Simulation summary

When holes in Ca₂ZnSi₂O₇ (space group P-42₁m) is calculated with r²SCAN+SOC, the highest power factor over relaxation time (300 K) is 7.5 ×10¹⁰ W/(m K² s), the highest power factor over relaxation time (600 K) is 13 ×10¹⁰ W/(m K² s) and the highest power factor over relaxation time (900 K) is 15 ×10¹⁰ W/(m K² s).

When Ba₂SrSi₆O₁₂N₂ (space group P-3) is calculated with r2SCAN, the highest polar longitudinal frequency is 1138 cm-1.

When yttrium monoaluminate (YAlO₃) (space group Pmc2₁) is calculated with r2SCAN, the spontaneous polarisation is 73.8 μC/cm², the switching barrier upper bound is 18.6 meV/atom, the polar well depth upper bound is -6.6 meV/atom, the ideal switching field upper bound is 10.3 MV/cm and the non-polar reference's energy above the crystal is -6.6 meV/atom.

When Hf₂TiO₆ (space group P4₂/mnm) (at 600 K) is calculated with r2SCAN, the cubic forces at classical thermal displacements percent of harmonic is 20, the four phonon percent of heat carrying phonons scattering is 22 and the tunnelling percent of conductivity is 24.